First-principles data

| compound | case | theory | remark | electronic reaction energy [eV] | reaction free energy with each gas at 1 bar (200 °C) [eV] | reaction free energy with each gas at 1 bar (300 °C) [eV] | reaction free energy with each gas at 1 bar (400 °C) [eV] |
|---|---|---|---|---|---|---|---|
| reaction 1/2 [RhCl(CO)2]2(g) + 1/6 (CH3)2NNH2(g) → Rh(s) + 1/3 HCN(g) + 2 CO(g) + HCl(g) | - | RPBE//rev-vdW-DF2 | this method missed its lab check, putting depositions too far uphill | 2.08 | 0.05 | -0.33 | -0.69 |
| the reaction Ru(tmm)(CO)3(g) + 1/2 Si2H6(g) → RuSi(s) + 2 C2H4(g) + 3 CO(g) + 1/2 H2(g) | tmm: trimethylenemethane | RPBE//rev-vdW-DF2 | this method missed its lab check, putting depositions too far uphill | 0.93 | -1.95 | -2.52 | -3.08 |
| reaction 1/2 Ir(s) + H2O2(g) → 1/2 IrO2(s) + H2O(g) | - | RPBE//rev-vdW-DF2 | not checked against measurements | -2.03 | -1.90 | -1.87 | -1.83 |
| the reaction Mo(PhEt)2(g) + 16 O2(g) → Mo(s) + 16 CO2(g) + 10 H2(g) | PhEt: ethylbenzene | r2SCAN+rVV10//rev-vdW-DF2 | this method missed its lab check, putting depositions too far uphill | -60.78 | -67.07 | -68.09 | -69.15 |
| the reaction WCl5(g) + 9 SiH3Cl(g) → WSi2(s) + 7 SiCl2(g) + 27/2 H2(g) | - | r2SCAN+rVV10//rev-vdW-DF2 | this method missed its lab check, putting depositions too far uphill | 7.12 | 0.27 | -1.00 | -2.27 |
| reaction Ru(cymene)(tmm)(g) + 28/3 HCHO(g) → Ru(s) + 7 C2H2(g) + 28/3 CO(g) + 37/3 H2(g) | cymene: p-cymene, tmm: trimethylenemethane | optB88-vdW//rev-vdW-DF2 | this method missed its lab check, putting depositions too far uphill | 20.13 | 5.01 | 2.46 | -0.13 |
| the reaction Ir(acac)3(g) + 3/2 BH3(g) → Ir(s) + 3/2 BH2OC(CH3)(CHC(CH3)(O))(g) + 3/2 Hacac(g) | Hacac: acetylacetone (enol), acac: acetylacetonate | optB88-vdW//rev-vdW-DF2 | this method missed its lab check, putting depositions too far uphill | -3.63 | -4.14 | -4.26 | -4.37 |
| TiSi₂(s) formation via Ti(C₆H₆)₂(g) + 4 SiHCl₃(g) → TiSi₂(s) + 2 C₆H₆(g) + 2 SiCl₄(g) + 4 HCl(g) | - | rev-vdW-DF2 | this method missed its lab check, putting depositions too far uphill | 1.40 | -0.31 | -0.66 | -1.00 |
| reaction Nb(N(CH3)2)5(g) + 2 SiH4(g) → NbSi2(s) + 5 HCN(g) + 13/2 H2(g) + 5 CH4(g) | - | RPBE//rev-vdW-DF2 | this method missed its lab check, putting depositions too far uphill | 2.55 | -7.78 | -9.64 | -11.50 |
| the reaction 3 Rh(Me-amd)(CO)2(g) + 4/3 Si3H8(g) → Rh3Si4(s) + 3/2 CH3CHNCH3(g) + 3/2 CH3NCCH2(g) + 3 HCN(g) + 6 CO(g) + 25/3 H2(g) | Me-amd: N,N'-dimethylacetamidinate | optB88-vdW//rev-vdW-DF2 | this method missed its lab check, putting depositions too far uphill | 5.90 | -5.53 | -7.57 | -9.62 |
| reaction Co(iPr-amd)2(g) + 2/3 Si3H8(g) → CoSi2(s) + 2 CH3CCH(g) + 4 CH3CN(g) + C2H4(g) + 23/3 H2(g) | iPr-amd: N,N'-diisopropylacetamidinate | optB88-vdW//rev-vdW-DF2 | this method missed its lab check, putting depositions too far uphill | 8.57 | -2.14 | -4.00 | -5.86 |
| reaction 3 Ir(acac)3(g) + 1/2 Si2Cl6(g) + 15 H2(g) → Ir3Si(s) + 9 CH3CHCH2(g) + 9 CH2CO(g) + 3 HCl(g) + 9 H2O(g) | acac: acetylacetonate | r2SCAN+rVV10//rev-vdW-DF2 | this method missed its lab check, putting depositions too far uphill | 9.85 | -1.62 | -4.14 | -6.58 |
| reaction 6 Al(CH3CH(CH2)CH3)3(g) + 1/2 [ScCl3]2(g) → Al3Sc(s) + 3 Al(CH3CH(CH2)CH3)2Cl(g) + 12 CH3C(CH2)CH3(g) + 6 H2(g) | - | optB88-vdW//rev-vdW-DF2 | this method missed its lab check, putting depositions too far uphill | 8.68 | -3.24 | -5.36 | -7.49 |
| the reaction TaF5(g) + 13/2 SiH3Cl(g) → TaSi2(s) + 5/4 SiF4(g) + 13/4 SiH2Cl2(g) + 13/2 H2(g) | - | optB88-vdW//rev-vdW-DF2 | this method missed its lab check, putting depositions too far uphill | -2.59 | -4.12 | -4.40 | -4.69 |
| reaction Ni(iPr-dad)2(g) + 2 SiH4(g) → NiSi2(s) + 8/3 CH3C(CH2)NH2(g) + 4/3 CH2CNH(g) + 8/3 C2H4(g) + 10/3 H2(g) | iPr-dad: 1,4-diisopropyl-1,4-diazabutadiene | RPBE//rev-vdW-DF2 | this method missed its lab check, putting depositions too far uphill | 1.64 | -4.26 | -5.39 | -6.53 |
| reaction Rh(EtCp)(chd)(g) → Rh(s) + 35/4 C(s) + 17/4 CH4(g) | chd: 1,3-cyclohexadiene | optB88-vdW//rev-vdW-DF2 | this method missed its lab check, putting depositions too far uphill | -5.29 | -7.44 | -7.83 | -8.21 |
| reaction RuH2(PF3)4(g) + Al(CH3)3(g) + 1/2 H2(g) → RuAl(s) + 4 PF3(g) + 3 CH4(g) | - | RPBE//rev-vdW-DF2 | this method missed its lab check, putting depositions too far uphill | -1.71 | -4.61 | -5.20 | -5.78 |
| reaction 17 CuAl2(s) + Cu(acac)2(g) → 4/3 Al2O3(s) + 10/3 Al4C3(s) + 18 CuAl(s) + 7 H2(g) | acac: acetylacetonate | RPBE//rev-vdW-DF2 | this method missed its lab check, putting depositions too far uphill | -11.14 | -14.36 | -14.67 | -14.99 |
| the reaction 5 Al(CH3CH(CH2)CH3)3(g) + TiCpCl3(g) → Al3Ti(s) + AlCp(g) + AlCl3(g) + 15 CH3C(CH2)CH3(g) + 15/2 H2(g) | - | optB88-vdW//rev-vdW-DF2 | this method missed its lab check, putting depositions too far uphill | 11.93 | -3.22 | -5.90 | -8.60 |
| reaction Ir(CH2CHCH2)3(g) → Ir(s) + 21/4 C(s) + 15/4 CH4(g) | - | RPBE//rev-vdW-DF2 | this method missed its lab check, putting depositions too far uphill | -5.03 | -6.76 | -7.09 | -7.40 |
| reaction 13 Al(CH3CH(CH2)CH3)3(g) + 3 TiF4(g) → Ti3Al(s) + 12 Al(CH3CH(CH2)CH3)2F(g) + 15/2 CH3CH(CH3)CH3(g) + 15/2 CH3C(CH2)CH3(g) | - | r2SCAN+rVV10//rev-vdW-DF2 | this method missed its lab check, putting depositions too far uphill | -0.42 | -9.57 | -11.41 | -13.21 |
| the reaction Co(CO)4(g) + SiH3CH3(g) → CoSi(s) + 4 CO(g) + 3/2 H2(g) + CH3(g) | - | rev-vdW-DF2 | this method missed its lab check, putting depositions too far uphill | 3.18 | 0.13 | -0.44 | -1.00 |
| reaction Co(acac)2(g) + Al(CH3)3(g) → CoAl(s) + 9/5 CH2CCHCCH(g) + 4 CO(g) + 79/10 H2(g) | acac: acetylacetonate | rev-vdW-DF2 | this method missed its lab check, putting depositions too far uphill | 13.26 | 3.66 | 2.05 | 0.44 |
| MoI₄(g) + 6 SiH₂I₂(g) → MoSi₂(s) + 4 SiI₄(g) + 6 H₂(g) | - | r2SCAN+rVV10//rev-vdW-DF2 | this method missed its lab check, putting depositions too far uphill | -3.09 | -3.96 | -4.11 | -4.27 |